Calculated properties

compound, space group, case, theory, remark, result
Ag2Al7, P-31m, -, PET-OMat-S (machine-learned potential), -, softest optical mode frequency at q = 0 (negative if unstable) 65.08 1/cm
Zn8SeTe7, "P3m1, No. 156", -, PET-OMAD-S (machine-learned potential), -, bulk elastic modulus 50 GPa
CsKGe2F6, Pm, -, GGA-PBEsol, -, shear modulus (VRH average) 5.96 GPa; E_VRH 15.69 GPa; highest Gamma-point phonon wavenumber of the calculated cell 540.4 1/cm; formation energy referenced to the P21/m phases of KGeF3 and CsGeF3 10.32 meV per atom; Voigt-Reuss-Hill Poisson ratio ν_VRH 0.317; isotropic aggregate VP 2.500 km/s
Ti2Cr2C3, "C2/m, No. 12", -, r²SCAN, -, volume 10.4 Å^3/atom
SrMg2InGe, "I4mm, No. 107", -, HSE, doubtful: it includes the strain energy of another functional's geometry, E_form -0.42 eV per atom
CoNi5, "Cmmm, No. 65", -, LDA, -, computed electronic band gap 0.00 eV
BeCu2GeS4, "I-42m, No. 121", -, PET-OMAD-S (machine-learned potential), -, bulk elastic modulus 87 GPa
NaMg2InSe3S, "Cm, No. 8", -, GGA-PBEsol, -, "orientationally averaged electronic relative permittivity εr,∞ 4.948; mean long-wavelength refractive index 2.224"
Hf5ZrC, "Cm, No. 8", -, AM05, -, computed electronic band gap 0.00 eV
PbSi3CGe3, "Pmm2, No. 25", -, HSE, doubtful, computed electronic band gap 0.48 eV
MgTiZnGa, "Pmmm, No. 47", -, rVV10, -, mean density of states in a window of roughly ±0.2 eV centred on EF 0.488 states/eV per atom; Fermi-surface average of vF 4.162 10⁵ m/s
RuCu8, "I4/mmm, No. 139", 12 GPa, GFN1-xTB (tight binding), without LO-TO splitting, highest-frequency Γ mode without LO–TO splitting 194 1/cm
dhcp Pd, P63/mmc, +0.8% uniaxial strain along [11-20], MACE-MPA-0 (machine-learned potential), -, softest optical mode frequency at q = 0 (negative if unstable) 54.84 1/cm
Cd2Si, "Fm-3m, No. 225", -, LDA, -, E_form 0.21 eV per atom
Hf2Zr2CN3, P4/mmm, -, LDA, -, mean density of states in a window of roughly ±0.2 eV centred on EF 0.275 states/eV per atom
InAlN2, I-42d, -1.5% uniaxial strain along [001], SevenNet-0 (machine-learned potential), -, strain energy Es 0.987 meV per atom; axial stress under uniaxial loading (tensile positive) -1.575 GPa
Cu2InBSe4, "I-4, No. 82", -, GGA-PBEsol, -, elastic constant C33 108.5 GPa; elastic constant C44 41.23 GPa; Voigt-Reuss-Hill Poisson ratio ν_VRH 0.322; isotropic aggregate VP 4.524 km/s; polycrystalline shear wave velocity 2.318 km/s; Debye temperature (elastic) 284.2 K
LaGeAl3, I4mm, -, LDA, -, mean density of states in a window of roughly ±0.2 eV centred on EF 0.337 states/eV per atom
Zr2TiAu, "P4/mmm, No. 123", (100) in-plane biaxial strain of +1.6%, HSE, without LO-TO splitting, highest-frequency Γ mode without LO–TO splitting 232 1/cm
Ti2Pt2GeSi, "R3m, No. 160", -, rev-vdW-DF2, -, conduction-band effective mass 0.55 m_e
CdHgSTe, "Pmm2, No. 25", -, HSE, -, polycrystalline shear wave velocity 1.545 km/s; Debye temperature (elastic) 166.0 K
Ca2CdZnSe2S2, "C2, No. 5", -, HSE, -, E_form -1.37 eV per atom
Au5In, P4/mmm, -, r2SCAN+SOC, -, volume 18.2 Å^3/atom
Sc6O, "P-31m, No. 162", -4.5% [0001] uniaxial strain, r²SCAN, -, lattice parameter a 5.760 Å; cell parameter along the c axis 4.982 Å; ρ 3.314 g/cm³; avg. NN distance rNN 2.228 Å; shortest O nearest-neighbour distance 2.228 Å; distance from O to its farthest first-shell neighbor 2.228 Å
BaNi2Cd, "R-3m, No. 166", -, HSE, -, softest optical mode frequency at q = 0 (negative if unstable) 50.91 1/cm
Mg3HgZn4Te8, "P3m1, No. 156", -, PET-MAD-S 1.6 (machine-learned potential), -, softest optical mode frequency at q = 0 (negative if unstable) 14.05 1/cm; orientation-averaged phonon thermal conductivity at room temperature 4.007 W m⁻¹ K⁻¹; κL perpendicular to c at room temperature 4.966 W m⁻¹ K⁻¹; lattice thermal conductivity parallel to c (300 K) 2.090 W m⁻¹ K⁻¹; isotropic average of the lattice thermal conductivity tensor at room temperature in the absence of isotopic disorder 4.140 W m⁻¹ K⁻¹
Al3NPAs, Imm2, -1% uniaxial strain along [010], r²SCAN, -, softest optical mode frequency at q = 0 (negative if unstable) 112.2 1/cm; orientation-averaged phonon thermal conductivity at room temperature 26.51 W m⁻¹ K⁻¹; isotropic average of the lattice thermal conductivity tensor at room temperature in the absence of isotopic disorder 26.52 W m⁻¹ K⁻¹
anti-NiAs-type NbN, -, -1.6% [0001] uniaxial strain, LDA (VWN), -, mean density of states in a window of roughly ±0.2 eV centred on EF 0.215 states/eV per atom; Fermi-surface average of vF 4.758 10⁵ m/s
Eu4AgAs, "Cmmm, No. 65", -, optB88-vdW+U, -, net magnetization 4.93 Bohr magnetons per atom
Na2PbHgCl6, R3, -1.5% uniaxial strain along [1-100], MACE-MPA-0 (machine-learned potential), -, volume 28.1 Å^3/atom
wolframite-type GaTaO4, P2/c, -, OFR2, -, E_form -2.53 eV per atom
rock-salt InSe, "Fm-3m, No. 225", -, HSE, -, volume 25.1 Å^3/atom